Calculated properties

Cu₂YGeSi (#107) by HSE12s -> calculated band gap 0.00 eV
HfGeSe₄ (#88) by AM05 -> calculated band gap 0.00 eV
Cd4Zn2Se5Te (P3m1), at 0.5 GPa by r²SCAN (remark: without LO-TO splitting) -> top zone-centre optical mode 225 cm-1
BeZn3Se2Te2 (Pmm2) by HSE -> calculated minimum direct band gap 2.348 eV
NbSi₄GeC₄ (#8) by GFN1-xTB (tight binding) -> density of states N(E) averaged over approximately EF ± 0.2 eV 0.582 states/eV per atom
ZnCuTiMg (#216), 5 GPa by r²SCAN -> density of states N(E) averaged over approximately EF ± 0.2 eV 0.482 states/eV per atom, ⟨vF⟩ 4.516 10⁵ m/s
Ge₃SeTe₂ (#156), (0001)-plane biaxial strain: +2.4% by GGA-PBEsol -> strain energy per atom 8.898 meV atom⁻¹, half-trace of the in-plane stress tensor (compression negative) 2.344 GPa
SnInCu (#46) by GGA-PBEsol -> bulk modulus 76 GPa
Er₃CdN (#221) by LDA (VWN) -> density of states N(E) averaged over approximately EF ± 0.2 eV 7.361 states/eV per atom, near-EF spin polarization -86.71 %, max. atomic spin moment ms 2.432 Bohr magnetons
CsCl-type PdLi, (111) plane strained biaxially by +3%, remaining dimensions unchanged by HSE -> density of states N(E) averaged over approximately EF ± 0.2 eV 0.168 states/eV per atom, ⟨vF⟩ 13.73 10⁵ m/s, strain energy per atom 11.58 meV atom⁻¹, half-trace of the in-plane stress tensor (compression negative) 4.438 GPa
gamma-dicalcium silicate (#62) by GGA-PBEsol (remark: without LO-TO splitting) -> top zone-centre optical mode 913 cm-1
TiMgN₂ (#166) by GGA-PBEsol -> C33 429.8 GPa, C44 135.8 GPa, isotropic Poisson ratio (VRH) 0.194, aggregate compressional wave velocity VP 10.05 km/s, polycrystalline shear wave velocity 6.189 km/s, Debye temperature from elastic constants 954.3 K
CuBOSe (#9), 6 GPa by TASK -> calculated minimum direct band gap 2.065 eV
Ga3AlN3Sb (Amm2) by r²SCAN -> E_f -0.17 eV atom⁻¹
Ba₄PBr₅ (#71) by GGA-PBEsol -> electron effective mass 0.49 m_e
TlRbHgTe (F-43m) by SevenNet-0+D3(BJ) (machine-learned potential) -> lowest zone-center optical phonon frequency (negative if imaginary) 38.36 cm-1